Simulation summary

## Si-I, substitutional B complexed with an interstitial C atom (B_Si–C_i), charge 0, spin 1/2, about C2v symmetry, nucleus: Si with 4 Si at 2.34 to 2.36 Å, 3.37 Å from the atom with the most spin, mean of 4 alike
r²SCAN on HSE06 geometries results
remark: the isotropic part lacks core polarization
²⁹Si isotropic hyperfine coupling constant: -31.4 MHz
b(²⁹Si) (A∥ = a + 2b): -3.05 MHz

## a-Si3N4 surface bearing 4.3 NH2 groups and 4.3 NH groups per nm², (1,3-cyclohexadiene)(p-cymene)ruthenium adsorbed on a full inhibitor layer of acetic acid (bound by AcOH + NH2* → C2H3O2* + NH3; 4.3 per nm²), less one molecule per cell,, 1.16 nm² cell, gas at 10 Pa
transition-state theory on r²SCAN+rVV10 results
remark: not checked against measurements; one patch of a glass that a learned potential made; the slab has a lower form; with estimated vibrations
common logarithm of the fraction of sites occupied by the intact molecule at equilibrium at 250 °C, disregarding reactions: -5.6

## Co-for-Mo substitution in a freestanding 2H-phase MoS2 monolayer
rev-vdW-DF2 results
remark: such values missed their lab check
charge-state transition level (0/-) referenced to the VBM: 1.48 eV
charge-state transition level (0/-) under the CBM: 0.25 eV
absolute (0/-1) transition level (vacuum level = 0): -4.68 eV
charge-state transition level (-/2-) referenced to the VBM: 2.18 eV
charge-state transition level (-/2-) under the CBM: -0.45 eV
absolute (-1/-2) transition level (vacuum level = 0): -3.98 eV

## 4H-SiC, Fe incorporated on the Si sublattice (Fe_Si), 4H polytype, charge 0, spin 2, on the hexagonal site of Si, about Cs symmetry, nucleus: Si with 4 C at 1.86 to 1.89 Å, 3.09 Å from the atom with the most spin, the higher in isotropic coupling's size of 2 such
PBEsol on HSE06 geometries results
spin-up minus spin-down electron count in the atom's Voronoi cell: 0.029 electrons

## one Ir atom on free-standing monolayer h-BN with a four-atom hole (one N and its three neighbours) whose 6 rim atoms are replaced by O
r²SCAN+rVV10 results
remark: this method missed its lab check
adsorption energy at the most stable site, relative to the isolated atom (positive = bound): 0.77 eV
transition-state energy relative to the isolated atom, for passage through the sheet: 0.19 eV
E_f at the lowest-energy site (μ_Ir = bulk Ir): 6.82 eV
transition-state energy for passing through the sheet, relative to bulk Ir: 7.77 eV
ΔE at the most stable site, relative to an adatom on the defect-free sheet: 0.30 eV
energy at the top of the pass-through path measured from the adatom state on the pristine monolayer: 1.25 eV

## amorphous In-Ga-Zn oxide (In:Ga:Zn = 3:1:2), In atom (neighbours O at 2.05, 2.12, 2.18, 2.23, 2.27 and 2.35 Å; nearest metal Zn at 3.07 Å), defect-free, quenched sample 6
r²SCAN ΔSCF results
remark: not checked against measurements; a learned potential made the glass
ΔBE(In 3d) relative to the In mean in the defect-free film: -0.09 eV

## gas-phase dissociative ionization e⁻ + HfCpH2 → HfH2⁺ + Cp + 2 e⁻
CCSD(T)//ωB97X-D3(BJ) results
remark: not checked against measurements
thermodynamic threshold (T = 0 K): 11.87 eV

## Pt2Si [I4/mmm], (110) surface, outer planes as cut: Pt2/Si/Pt2/Si at depths of 0.0/1.4/2.8/4.2 Å, axes: 4.0 × 4.0 × 6.0 Å
optB88-vdW//rev-vdW-DF2 results
remark: not checked against measurements
work function Φ: 5.6 eV
observed: Pt2Si (I4/mmm): work function = 5.6 eV

## amorphous TiO2 with 4.1 OH per nm², reaction O-H* + MoCl5 → O-MoCl4* + HCl at a full inhibitor layer of bis(dimethylamino)dimethylsilane (bound by SiMe2(NMe2)2 + H* → SiC4H12N* + C2H7N; 2.0 per nm²), 1.46 nm² cell, gas at 10 Pa
transition-state theory on optB88-vdW//r²SCAN+rVV10 results
remark: not checked against measurements; one patch of a glass that a learned potential made; the adsorbed precursor is ionized, so this holds only at about one per cell; with estimated vibrations
log10 of the net turnover frequency in s⁻¹ at 250 °C, neglecting competing reactions: 3.3
log10 of the net turnover frequency in s⁻¹ at 400 °C, neglecting competing reactions: 2.6
log10 of the net turnover frequency in s⁻¹ at 550 °C, neglecting competing reactions: 2.1

## amorphous InGaZnO4 of low density (4.75 g/cm³), Zn atom (with a share of the trapped electrons; neighbours O at 1.93, 1.94 and 2.03 Å; nearest metal In at 2.64 Å; 1.99 Å from the defect) at an O vacancy holding one H (charge -1; as H on metal; the missing O was bonded to 1 In, 1 Ga and 1 Zn; nearest metals In at 2.0 Å, Zn at 2.0 Å, Ga at 2.0 Å, Ga at 3.0 Å and Zn at 3.7 Å)
r²SCAN results
remark: such values missed their lab check; a learned potential made the glass; it may ionize in a larger cell; metals trap two of the electrons, and in HSE06 such forms are almost never as stable as charge +1
C_Q (e²qQ/h) of ⁶⁷Zn: -12.3 MHz
asymmetry parameter η of the electric field gradient tensor: 0.33

## oxygen vacancy in amorphous In–Ga–Zn–O (In:Ga:Zn = 4:1:1), 174-atom sample no. 1, Fermi level at the conduction band minimum, against ½O2
HSE06 (relaxed in HSE06) results
remark: a learned potential made the glass; not checked against measurements; corrected for the glass's own relaxation
defect formation energy at the lowest-energy site, q = +2: 1.30 eV

## pair of neutral Al and Pt atoms in vacuum, lowest electronic state found, the interaction energy over the bare nuclei's repulsion
scalar-relativistic r²SCAN results
remark: not checked against measurements
screening function χ at an internuclear separation of 0.6 Å: 0.0334
screening function χ at an internuclear separation of 0.7 Å: 0.0230
screening function χ at an internuclear separation of 0.8 Å: 0.0161